Calculated properties

crystal, symmetry, system, functional, remark, result
atomic H adsorbed on Co/Si-terminated CoSi(100) precovered with 0.6 iPr-dad per nm², -, "1.56 nm² cell, iPr-dad: 1,4-diisopropyl-1,4-diazabutadiene", rev-vdW-DF2, -, shortest bond from adsorbate H to surface Co 1.50 Å
clean Mo(110), -, "band of the symmetric stretch of H bonded to Mo and Si (mixed with the antisymmetric stretch of H bonded to Mo and Si; 2 modes per cell) at the reacting site after the step SiH2Cl2 → SiH2Cl* + Cl*, 1.1 nm² cell", r2SCAN+rVV10, not checked against measurements; the product may have lower forms, "infrared intensity (per cell, field normal to the surface) 31 km/mol"
bare anatase TiO2(101), -, "recoil ejection of O from the surface, kick 25° from the outward normal at a random open azimuth to the O atom, which has 2 O-Ti bonds to the surface and is outermost, 1.16 nm² cell at 0 K", r2SCAN molecular dynamics, "not checked against measurements; from the kinematics of one elastic head-on hit from behind, so not a sputtering threshold", minimum He ion energy to give the threshold recoil 14.5 eV; minimum Ne ion energy to give the threshold recoil 9.41 eV; minimum Ar ion energy to give the threshold recoil 11.4 eV; minimum Kr ion energy to give the threshold recoil 17.2 eV; minimum Xe ion energy to give the threshold recoil 24.0 eV; minimum electron energy to give the threshold recoil 63.7 keV
monoclinic hafnium(IV) oxide, -, "Lu–C complex (LuHf–CO), in its lowest form at each charge", HSE06, the supercell may bias an open shell's anisotropy; not checked against measurements, change in formation energy at a hydrostatic volume change of -1.5% (charge 0) 150 meV; change in formation energy at a hydrostatic volume change of +1.5% (charge 0) -138 meV; change in formation energy at -2% biaxial strain in the (001) plane (charge 0) 422 meV; change in formation energy at +2% biaxial strain in the (001) plane (charge 0) -442 meV; change in formation energy at -1% strain under uniaxial stress along [100] (charge 0) 95 meV; change in formation energy at +1% strain under uniaxial stress along [100] (charge 0) -100 meV
"amorphous multicomponent oxide with In, Ga and Zn cations in a mole ratio of 1:1:4", -, "Zn atom (neighbours O at 1.92, 1.93, 2.00 and 2.08 Å; nearest metal Zn at 2.96 Å; 2.37 Å from the defect) at interstitial H (charge +1; as a hydroxyl; nearest metals Zn at 2.4 Å, Ga at 2.4 Å, Zn at 2.6 Å, In at 2.7 Å and Ga at 2.8 Å)", LAK on r2SCAN geometries, such values missed their lab check; a learned potential made the glass; includes a lasting rearrangement of the glass, quadrupole coupling C_Q of ⁶⁷Zn 21.6 MHz; field-gradient asymmetry η 0.67
sinoite (disilicon dinitride oxide), -, "N–F complex (NO–FO), charge +1, spin 1/2, about Cs symmetry, nucleus: Si with 3 N at 1.68 Å and 1 F at 1.78 Å, 3.17 Å from the atom with the most spin, mean of 2 alike", r2SCAN on HSE06 geometries, the isotropic part lacks core polarization, isotropic ²⁹Si hyperfine coupling a 2.15 MHz; axial ²⁹Si hyperfine coupling b (A∥ = a + 2b) -0.37 MHz
β-Si3N4(0001) bearing 6.0 NH2 groups and 6.0 NH groups per nm², -, "reaction Ni(CO)4 → Ni(CO)3* + CO (neutral ligand's displacement), 1.50 nm² cell", r2SCAN+rVV10, -, Ni-N distance at the transition state (a bond that the reaction forms) 2.97 Å; Ni-C distance at the transition state (a bond that the reaction breaks) 2.72 Å; lower bound on the transition state's imaginary frequency 119 cm-1
gas-phase abstraction Ni(Me-amd)2 + CH3 → Ni(CH3NC(CH2)NCH3)(Me-amd) + CH4, -, "Me-amd: N,N'-dimethylacetamidinate", transition-state theory with Eckart tunneling on ωB97M-V//ωB97X-D3(BJ), not checked against measurements, "log10 of the reaction probability per collision (100 °C, high-pressure limit) -9.2; log10 of the reaction probability per collision (200 °C, high-pressure limit) -8.3; log10 of the reaction probability per collision (300 °C, high-pressure limit) -7.6; log10 of the reaction probability per collision (400 °C, high-pressure limit) -7.1"
"CH3OH(a) → CH3(a) + OH(a), RuAl(110), Al/Ru termination", -, -, r2SCAN+rVV10//rev-vdW-DF2, "the same calculation in rev-vdW-DF2 missed its lab check; the path may rise further; only an estimate, as no saddle converged; the slab's lower magnetic state isn't used", activation barrier from the adsorbed reactant 0.70 eV; energy of the transition state relative to the gas-phase reactant -0.12 eV
ZrSi2, Cmcm, "Nb migration by the vacancy mechanism, on Zr's site, paired with a vacancy of Zr, axes c < a < b", r2SCAN, -, Bader charge of Nb (in the lowest state) 0.98 e; magnetic moment of Nb (in the lowest state) 0 μB; relaxation volume (in the lowest state) -14.3 Å³; shortest Nb-Si distance (in the lowest state) 2.62 Å
(0001)-oriented α-Al2O3 with a hydroxylated surface (15.3 bridging OH sites/nm²), -, "band of the bend of OH bonded to two Al (the highest in wavenumber of 4 such; one mode per cell) at the reacting site after the step O-SiMe3* + AlMe3 → O-AlMe2* + SiMe4 (earlier: SiMe3(NMe2) binds at O-H and loses NMe2 as HNMe2), 1.4 nm² cell", PBEsol, such values missed their lab check in r2SCAN+rVV10; the product may have lower forms, harmonic wavenumber 1024 cm-1
OH-terminated amorphous SiO2 (4.1 OH nm⁻²), -, "band of the Si-O stretch of OH bonded to Si (3 modes per cell) at the reacting site before the step O-H* + O-Hf(OH)3* → (O)2Hf(OH)2* + H2O (earlier: HfCl4 binds at O-H and loses Cl as HCl, then H2O replaces the grafted group's Cl with OH, releasing HCl (three times)), 1.5 nm² cell", PBEsol, "not checked against measurements; one small patch, and a learned potential made the glass", "infrared intensity (per cell, field normal to the surface) 62 km/mol"
gaseous RuF2(CO)2, -, name: dicarbonyldifluororuthenium, G0W0@ωB97X-D3(BJ)//ωB97X-D3(BJ), not checked against measurements; a ground state's spin is unsure, "binding energy of occupied level 13 (counted from the highest, with levels of like energy grouped) 34.2 eV; binding energy of occupied level 14 (counted from the highest, with levels of like energy grouped) 36.1 eV"
"SiHCl3* on CsCl-structured RuSi(110), Ru/Si-terminated, precovered with 14.4 Si nm⁻²", -, 0.97 nm² cell, rev-vdW-DF2, -, Cl-Si bond length within the adsorbate 2.05 Å; Si-H bond length within the adsorbate 1.48 Å
bare m-ZrO2(001) + 0.9 HF(ads)/nm² in a rearranged geometry, -, "reaction HF(g) → HF(surface, split or whole), 1.07 nm² cell", HSE06//r2SCAN+rVV10, not checked against measurements, mean reaction energy (from zero up to this coverage) -2.37 eV
"HBr adsorbed on Cu(100) with 0.5 ML Cl in fourfold hollow sites, c(2×2)", -, "coverage 0.99 per nm², intact", r2SCAN+rVV10, not checked against measurements, adsorption energy (negative if bound) -0.18 eV
AlOs, #221, "unsupported (111) film with a thickness of 1.12 nm, made, 13 atomic layers, both faces Al-terminated, 300 K, current along [10-1], by projection on atomic spheres", r2SCAN, -, "share of the ballistic conductance (layer 7 from the top, Al) 0.2 %"
clean Al(111), -, "reacted dicobalt hexacarbonyl tert-butylacetylene (rearranged), coverage 0.91 per nm²", r2SCAN on r2SCAN+rVV10 geometries, other products may be lower, work function with the adsorbate 3.99 eV
the reaction CHNH* → CH* + NH* on Si-terminated HfSi(210) (axes b < c < a), -, -, RPBE//rev-vdW-DF2, -, activation barrier from the adsorbed reactant 1.11 eV
the first transition state in the aqueous cleavage of the Si-O bond of Si(OSiH3)(OH)2-OSiH3 (a cluster model of SiO2) by OH⁻, -, "6 further explicit waters, etchant at 1 mol/L, associative path; at this point: Si-O forms and H transfer", ωB97M-V/SMD//B3LYP-D4, -, Si-O Wiberg bond order (bond to the leaving group) 0.63; intrinsic atomic orbital charge on the central Si 1.89 e; intrinsic atomic orbital charge on the leaving O -1.01 e; Si-O Wiberg bond order (forming bond) 0.20
reactant complex of the gas-phase ligand exchange Ta(N(CH3)2)5 + AlH(CH3)2 → TaH(N(CH3)2)4 + Al(N(CH3)2)(CH3)2, -, singlet, PW6B95-D3(BJ)//ωB97X-D3(BJ), not checked against measurements, enthalpy at 298 K relative to the separated reactants -97.8 kJ/mol
amorphous Ru70Ta30 with one added In atom, -, "relaxed from the largest voids, mean over sites", r2SCAN, not checked against measurements; a learned potential made the glass; other atoms move most in some hops, solution energy at the easiest hop's saddle (against bulk In) 2.35 eV
"amorphous multicomponent oxide with In, Ga and Zn cations in a mole ratio of 10:1:1", -, "O atom (bonded to 2 In and 1 Ga; 3.43 Å from the defect) at an O vacancy holding one H (charge -1; as H on metal; the missing O was bonded to 2 In and 1 Ga; nearest metals In at 1.6 Å, In at 2.1 Å, Ga at 2.4 Å, Zn at 3.6 Å and In at 3.9 Å)", HSE06 on r2SCAN geometries, "such values missed their lab check; a learned potential made the glass; it may ionize in a larger cell; metals trap two of the electrons, and in HSE06 such forms are almost never as stable as charge +1", quadrupole coupling C_Q of ¹⁷O 4.91 MHz
a (001) superlattice of rock-salt MgO and ZnO, -, "2 and 1 cation planes in turn, stress-free, space group I4/mmm", r2SCAN+rVV10, not checked against measurements, effective coordination number of Zn 6; largest displacement of Zn from its ideal site 0.00 Å; largest displacement of O from its ideal site 0.02 Å